Calculated properties

| formula | space group | system | functional | remark | result | measured |
|---|---|---|---|---|---|---|
| BaSrBi10 | C2/m, monoclinic | +2.25% shear strain between [010] and [100] | r2SCAN | doubtful: it relaxed to a cell whose proportions differ from the given one's by over 8% | softest optical mode frequency at q = 0 (negative if unstable) 21.50 1/cm | - |
| Ni3Sn | I4/mmm | -3% biaxial strain in the (110) plane, other dimensions held | r2SCAN+rVV10 | - | average DOS within approximately ±0.2 eV of the Fermi level 0.542 states/eV per atom; ⟨vF⟩ 4.608 10⁵ m/s; strain energy 33.87 meV/atom; mean biaxial stress (tension positive) -15.52 GPa | - |
| Cd4Cu4As3P | I4mm | on the lattice of Mg4Cu4As3P | HISS | - | average DOS within approximately ±0.4 eV of the Fermi level 0.157 states/eV per atom | - |
| Sc2RuNi | Fm-3m, cubic | - | LDA | - | B0 152 GPa | - |
| CdHg4Te5 | Imm2 | - | HSE06 | - | calculated lowest direct band-gap energy E_dir 0.167 eV | Hg0.8Cd0.2Te (alloy, F-43m): band gap = 0.16 eV (298 K, optical absorption) |
| ZnTiTa | P4/nmm, tetragonal | - | HSE12s | - | average DOS within approximately ±0.2 eV of the Fermi level 0.512 states/eV per atom | - |
| I2Br | C2, monoclinic | +3% uniaxial strain along [010] | HSE06+D3 | doubtful: it relaxed to a cell whose proportions differ from the given one's by over 8% | cell volume per atom 45.9 Å3/atom | - |
| Hf3TiC2N2 | P-6m2, hexagonal | - | HSE06 | - | softest optical mode frequency at q = 0 (negative if unstable) 75.79 1/cm | - |
| Ti2SnO6 | Ima2, orthorhombic | - | MS0 | doubtful | directional harmonic mean hole mass ⟨1/mh*⟩⁻¹ 4.921 m₀ | - |
| Y4Au3Li | P4/mmm | -2.4% biaxial strain in the (001) plane | vdW-DF-C09 | - | average DOS within approximately ±0.2 eV of the Fermi level 0.703 states/eV per atom; strain energy 9.572 meV/atom; mean biaxial stress (tension positive) -2.634 GPa | - |
| CoPt4Ni | P4/mmm | +0.75% uniaxial strain along [100] | HISS | - | cell volume per atom 14.3 Å3/atom | - |
| Hf2TiZrN4 | P2/m | - | TM | - | cell volume per atom 11.2 Å3/atom | - |
| WRu3 | I4/mmm, tetragonal | - | PBEsol | - | second-order elastic constant C13 248.3 GPa; second-order elastic constant C33 519.0 GPa; second-order elastic constant C44 235.2 GPa; Drude plasma energy ħω_p averaged over directions 6.888 eV; ħω_p,ab 6.796 eV; c-axis Drude plasma frequency 7.067 eV | - |
| Cu2GaScS4 | I-42m, tetragonal | on the lattice of Cu2GaAlS4 | HSE06 | - | calculated energy band gap 2.34 eV | - |
| CaZnAgSi2 | I-4m2, tetragonal | - | N12 | - | cell volume per atom 17.5 Å3/atom | - |
| CaSnN2 | P4/nmm, tetragonal | - | PBEsol | doubtful: two programs disagree under PBEsol | static dielectric constant κ 87.9 | - |
| Nb3Ru4Cu | I4/mmm, tetragonal | -3.6% biaxial strain in the (001) plane | r2SCAN | without LO-TO splitting | highest phonon wavenumber at q = 0 (without LO–TO splitting) 281 1/cm | - |
| Sc4Ti4SiGe3 | I4mm | - | LDA | - | calculated energy band gap 0.00 eV | - |
| Zr2ScPt3Pd3In3 | Imm2, orthorhombic | - | PBEsol | doubtful: the cell and its end members may not have kept one structure | ΔE_mix vs. F-43m ScPtPdIn and F-43m ZrPtPdIn 0.042 meV/atom | - |
| AuGaSn | F-43m, cubic | - | HSE06 | doubtful: it includes the strain energy of another functional's geometry | heat of formation -0.13 eV atom⁻¹ | - |
| MgHg2Se2Te | Imm2 | - | PET-OMat-S (machine-learned potential) | - | cell volume per atom 31.6 Å3/atom | - |
| ZrOHI | R-3m, rhombohedral | - | MACE-MPA-0+D3(BJ) (machine-learned potential) | - | softest optical mode frequency at q = 0 (negative if unstable) 48.53 1/cm | - |
| LaYFe2Ge2Si4 | Amm2, orthorhombic | - | HSE06 | - | heat of formation -0.31 eV atom⁻¹ | - |
| InGa2BSb4 | R3m, rhombohedral | - | r2SCAN-L | - | average DOS within approximately ±0.2 eV of the Fermi level 0.063 states/eV per atom | - |
| MgPbSeS | P1, triclinic | - | HISS | - | calculated energy band gap 2.46 eV | - |
| WCo2Ni | P4/mmm, tetragonal | - | r2SCAN | - | cell volume per atom 11.4 Å3/atom | - |
| Zn2OS | I-42d, tetragonal | - | BEEF-vdW | - | cell volume per atom 16.1 Å3/atom | - |
| La4CuAu2Ge | Pmm2, orthorhombic | - | TM | doubtful: it includes the strain energy of another functional's geometry | ΔE_mix vs. Pmm2 La4Au3Ge and Pmm2 La4Cu3Ge 6.217 meV/atom | - |
| ZrTiTe4 | P2/m, monoclinic | - | HSE06+D3(BJ) | without LO-TO splitting | highest phonon wavenumber at q = 0 (without LO–TO splitting) 285 1/cm | - |
| Ag2CoAl3 | P4/mmm, tetragonal | on the lattice of Ir2CoAl3 | r2SCAN | - | softest optical mode frequency at q = 0 (negative if unstable) 104.6 1/cm | - |
| Mg2Zn3O5 | R3m, rhombohedral | - | rigid-ion Morse (force field) | - | second-order elastic constant C44 29.97 GPa; VRH Poisson's ratio 0.385; longitudinal acoustic velocity (polycrystalline average) 6.364 km/s; polycrystalline shear wave velocity 2.753 km/s; Debye temperature ΘD from the average sound velocity 406.3 K | - |
| alpha-SnSe | Pnma, orthorhombic | +2.25% shear strain between [010] and [100] | rVV10 | - | softest optical mode frequency at q = 0 (negative if unstable) 23.77 1/cm | - |